First-principles data

formula & space group & theory & result \\
\hline
triclinic C$_8$H$_{10}$CuN$_8$O$_6$ & P-1 & r2SCAN+rVV10 & m*$_h$ (14° off [01−1]) 26 m_0; hole effective mass at 22° from the a axis 42 m_0 \\
monoclinic InNaSeTe & Cc & r2SCAN+rVV10 & m* of holes at 12° from the normal to (001) 0.36 m_0; b-axis hole effective mass 0.96 m_0; hole effective mass at 12° from the a axis 1.8 m_0 \\
orthorhombic B$_2$Li$_4$O$_6$V & Pnnm & r2SCAN+U & a-axis hole effective mass 39 m_0 \\
orthorhombic MgTe & Cmcm & r2SCAN+rVV10 & b-axis hole effective mass 0.49 m_0; a-axis hole effective mass 1.3 m_0; m*$_h$,∥c 1.4 m_0 \\
monoclinic AgGe$_2$HfO$_7$ & C2 & DFT (r2SCAN) & m$_h$* (6° from a*) 2.4 m_0; hole effective mass m$_h$* at 6° from [001] 6.3 m_0; b-axis hole effective mass 23 m_0 \\
orthorhombic N$_6$OP$_4$ & Pnnm & DFT (r2SCAN) & m*$_h$,∥c 1.3 m_0; a-axis hole effective mass 5.9 m_0; b-axis hole effective mass 15 m_0 \\
tetragonal C$_6$H$_2$Ag$_2$N$_2$O$_4$ & P4$_3$ & r2SCAN+rVV10 & ab-plane hole mass 4.4 m_0; m*$_h$,∥c 3.9 m_0 \\
triclinic (C$_2$H$_6$OS)(CH$_2$Cl$_2$) & P-1 & r2SCAN+rVV10 & m*$_h$ (20° off [1−10]) 6.8 m_0; hole effective mass m$_h$* at 16° from [001] 13 m_0; m*$_h$ (5° off [110]) 22 m_0 \\
orthorhombic O$_{17}$Pb$_{15}$Ti & Pmm2 & r2SCAN+rVV10 & m*$_h$,∥c 1.4 m_0; a-axis hole effective mass 2.2 m_0; b-axis hole effective mass 6.2 m_0 \\
orthorhombic CoCuS$_4$Sn & Imma & DFT (r2SCAN) & m*$_h$,∥c 1.3 m_0; b-axis hole effective mass 1.7 m_0; a-axis hole effective mass 1.8 m_0 \\
orthorhombic Fr$_3$H$_7$W & Fmm2 & DFT (r2SCAN) & b-axis hole effective mass 7.7 m_0; m*$_h$,∥c 8.1 m_0 \\
monoclinic Br$_8$Fe$_2$V & C2/m & r2SCAN+U+rVV10 & m*$_h$,∥c 2.3 m_0; b-axis hole effective mass 9.3 m_0 \\
hexagonal N$_2$WZn & P6$_3$/mmc & DFT (r2SCAN) & ab-plane hole mass 0.63 m_0; m*$_h$,∥c 0.72 m_0 \\
C28H38Cl2Cu2N2P2PtS2 & P-1 & r2SCAN+rVV10 & m*$_h$ (17° off [111]) 1.4 m_0; m*$_h$ (19° off [1−10]) 3.0 m_0; hole effective mass m$_h$* at 18° from [001] 43 m_0 \\
tetragonal AtCaH & P4/nmm & r2SCAN+rVV10 & ab-plane hole mass 1.9 m_0; m*$_h$,∥c 0.29 m_0 \\
SrRuTeO6 & P312 & DFT (r2SCAN) & ab-plane hole mass 1.7 m_0 \\